Within rev-vdW-DF2, the band of the O-H stretch of hydrogen-bonded OH bonded to two Al (one mode per cell) at the reacting site before the step O-H* + O-SiMe2(NMe2)* → (O)2SiMe2* + HNMe2 (earlier: SiMe2(NMe2)2 binds at O-H and loses NMe2 as HNMe2) on hydroxylated α-Al2O3(0001) surface with 15.3 bridging OH groups per nm² (lateral cell size 1.4 nm²) (remark: such values missed their lab check in r2SCAN+rVV10) is found to have a harmonic frequency of 3024 1/cm.
The band of the bend of OH bonded to Si (mixed with the motion of the slab's own bonds; Si-O stretch of OH bonded to Si; the lower in wavenumber of 2 such; 2 modes per cell) at the reacting site before the step O-HfCl3* + MeNH2 → O-HfCl2(NHMe)* + HCl (earlier: HfCl4 binds at O-H and loses Cl as HCl) on SiO2(101) (α-cristobalite, 4.9 single silanols/nm²) (lateral cell size 1.6 nm²) was studied in r2SCAN+rVV10 (remark: such values missed their lab check in r2SCAN+rVV10; less sure, as it couples to atoms that were held), where its mean harmonic wavenumber weighted by IR intensity equals 863 1/cm.
The band of the umbrella of CH3 bonded to S (one mode per cell) at the reacting site after the step OH* + MeSO3H → O3SMe* + H2O on hydroxylated (-111) surface of monoclinic HfO2 with 2.3 terminal OH/nm² and 2.3 bridging OH/nm² (lateral cell size 1.3 nm²) was studied in DFT-PBEsol (remark: such values missed their lab check in r2SCAN+rVV10; the product may have lower forms), where its harmonic frequency equals 1276 1/cm.
The band of the symmetric Ge-B stretch of BH2 bonded to two Ge (one mode per cell) at the reacting site after the step B2H6(g) → BH3* + BH3(g) (at two bonded surface atoms (bare Ge and bare Ge)) on otherwise H-passivated (110) surface of Si (lateral cell size 1.3 nm²) was studied in rev-vdW-DF2 (remark: the product may have lower forms), where its harmonic frequency equals 386 1/cm.
The band of the C-H stretch of CH3 bonded to N (the lower in wavenumber of 2 such; one mode per cell) at the reacting site after the step SiMe3(NMe2) → SiMe3* + NMe2* on bare β-Si3N4(0001) (1.5 nm² cell) was studied in r2SCAN+rVV10 (remark: such values missed their lab check in r2SCAN+rVV10; the product may have lower forms), where its harmonic frequency equals 2952 1/cm, its anharmonic wavenumber ν̃_anh (Morse approximation) equals 2815 1/cm and its harmonic frequency ω of the deuterated analog (D for H) equals 2127 1/cm.
Within PBEsol at r2SCAN's lattice, the complex formed by Be on the Ga site and Si on the Ga site in monoclinic Ga2O3 (charge 0, at a 4-fold site of Ga, C1 symmetry, local vibrational mode: the 3rd highest of 4) (remark: its lab check passed, but had no case like this; may lie within the host's longitudinal optical band) is found to have a harmonic vibrational frequency of 807 1/cm.
The complex formed by Ga on the Si site and Mg on the Si site in 4H-CSi (4H polytype, charge -1, Cs symmetry, local vibrational mode: the 2nd highest of 3, mostly of atoms other than the defect's Mg, in a phonon gap) was studied in PBEsol at r2SCAN's lattice (remark: its lab check passed, but had no case like this; the ground state's spin is unsure), where its harmonic vibrational frequency equals 665 1/cm.
Within PBEsol at r2SCAN's lattice, interstitial C in wurtzite AlN [P63mc] (charge +1, Cs symmetry, local vibrational mode: the only one, mainly a stretch of N-C) is found to have a harmonic vibrational frequency of 1721 1/cm.